First-principles data

Formula  Space group  System  Theory  Remark  Surface energy [J/m2]
tetragonal thallium indium diselenide (101) surface  I4/mcm  10.4 Å film  DFT-r2SCAN  doubtful: it includes the strain energy of another functional's geometry  0.47